When Al0.40Ga0.60As (alloy, F-43m) is measured, the band gap is 1.92 eV (film, 296 K, band-edge photoluminescence peak energy, composition by AES). Calculations on Ga3Al2As5 in I-4m2 (-1% biaxial strain in the (001) plane) with r2SCAN yield a computed direct band gap of 1.518 eV.

With r²SCAN+rVV10, we obtain for phenanthrene (C14H10) (pressure: 3 GPa) (remark: doubtful) an electron effective mass of 2.17 m_0.

Calculations on NaK3ZrSe2S2 in Cmm2 with LDA yield a cell volume per atom of 48.3 Å³/atom.

With HSE06, we obtain for In3TiCu2O6 in C2/m (remark: doubtful) a magnetic moment per atom of 0.12 μB per atom.

Calculations on AuVF6 in R-3 (+2% uniaxial strain along [0001]) with r2SCAN yield an elastic strain energy of 0.083 meV per atom and a uniaxial stress (+ tensile, − compressive) of 0.295 GPa.

With LDA, we obtain for CaCrCoC2 in I-4m2, tetragonal (up-up-down spin configuration) (remark: doubtful: it includes the strain energy of another functional's geometry) a relative energy (ferromagnetic start = 0) of 0.229 meV per Cr atom.

With PBEsol, we obtain for VPdS2 in P-6m2 a Debye temperature derived from elastic moduli of 425.8 K.

Calculations on tetragonal zircon BiVO4 (under biaxial strain of +1.2% in the (001) plane) with r2SCAN yield a harmonic average of the effective mass of holes over crystal directions of 0.813 m_0, an elastic strain energy of 2.125 meV per atom and a mean in-plane stress (negative in compression) of 2.202 GPa.

With r2SCAN, we obtain for Hf6Ga2C in P4/mmm (on the lattice of Ti6Ga2C) an elastic stiffness coefficient c33 of 334.6 GPa, an elastic stiffness coefficient c44 of 126.4 GPa, an isotropic Poisson ratio (VRH) of 0.301, an aggregate compressional wave velocity VP of 5.323 km s⁻¹, a transverse sound velocity vt of the polycrystalline aggregate of 2.840 km s⁻¹ and a Debye temperature derived from elastic moduli of 381.7 K.

Calculations on Ga2Al5Sb7 in R3m, rhombohedral with vdW-DF2 (remark: doubtful: it includes the strain energy of another functional's geometry) yield a formation energy of -0.26 eV/atom.

Calculations on MnNbO3 in R-3c, rhombohedral (opposite spins on successive (0001) layers) with BEEF-vdW (remark: doubtful: it includes the strain energy of another functional's geometry) yield an E − EFM (FM-initialized reference) of 99.19 meV per Mn atom.

With SOGGA11, we obtain for Sr2ZrNbO6 in C2/m, monoclinic a formation energy of -2.64 eV/atom.

Calculations on Cs2US4 in I4/mmm, tetragonal with PBEsol (remark: doubtful) yield a mean clamped-ion dielectric constant of 8.005 and a n_avg (long-wavelength limit, mean over directions) of 2.829.

With PBEsol, we obtain for C5RuSe5 in C2/c (at 2 GPa) a computed direct band gap of 1.005 eV.

Calculations on V3WSi2C6 in P3m1 (on the lattice of Nb3WSi2C6) with LDA yield a computed VBM–CBM gap of 0.00 eV.

With PET-OMat-S (machine-learned potential), we obtain for Co2FePtNi4Pd4 in P1 a formation energy of 0.00 eV/atom.